Calculations on triclinic CuClI in P1 (P1 order with 62% unlike pairs) with r²SCAN yield a DOS near EF (about ±0.4 eV) of 0.542 states/eV per atom.
With LDA, we obtain for cubic Rh₇Al in Fm3̄m (-2.25% biaxial strain in the (001) plane, other dimensions held) a calculated band gap of 0.0 eV.
Calculations on Sc6C in P-31m with GGA-PBEsol yield a V/N of 21 Å3/atom.
With AM05, we obtain for monoclinic Fe₂Pd₃Ni₃ in Pm a total magnetic moment per atom of 1.0 μB/atom.